r²SCAN+rVV10 gives VAg3O4 [I-42m, no. 121] a heat of formation of -1.24 eV/atom.